We ran hybrid DFT (HSE06) on AgTeS2 (Pmn21, no. 31) (under biaxial strain of +1% in the (010) plane) and found that its calculated Eg is 0.0 eV. We ran hybrid DFT (HSE06) on InAl2As3 (Cm, no. 8) (atomic ordering with Cm symmetry) and found that its onset energy of strong light absorption (abs. coeff. 10/μm) is 3.059 eV, its reflectance (589 nm) is 28.54 %, its refractive index n (λ = 589 nm) is 3.293, its optical constant k at λ = 589 nm is 0.049, its refractive index n (λ = 193 nm) is 1.891 and its optical constant k at λ = 193 nm is 2.790. When Pt7Ni4 (P-1, no. 2) (under biaxial strain of -2% in the (010) plane) is calculated with DFT (r2SCAN), the DOS near EF (about ±0.4 eV) is 1.049 states/eV per atom, the spin polarization around the Fermi energy is -46.63 % and the maximum local spin moment is 0.951 μ_B. We ran rMGGAC on KFeO6I (P312, no. 149) (at p = 5 GPa) and found that its maximum local spin moment is 1.788 μ_B and its median ħω of optical transitions is 5.743 eV. When VWZr2C4 (R-3m, no. 166) is calculated with DFT (r2SCAN), the DOS near EF (about ±0.2 eV) is 0.373 states/eV per atom. When Mg3Cd3S4Se2 (P3m1, no. 156) (at the lattice parameters of Mg3Zn3S4Se2) is calculated with DFT (LDA), the calculated direct band gap is 1.430 eV. We ran DFT (r2SCAN) on MgCo6GaC2 (Fm-3m, no. 225) (uniaxial strain ε = +3% along [111]) and found that its DOS near EF (about ±0.2 eV) is 0.476 states/eV per atom, its spin polarization around the Fermi energy is 19.81 % and its maximum local spin moment is 0.994 μ_B. When MnFe8Pt2Pd (Amm2, no. 38) is calculated with hybrid DFT (HSE06) (remark: not the ground state), the spin polarization around the Fermi energy is -47.10 % and the maximum local spin moment is 4.092 μ_B.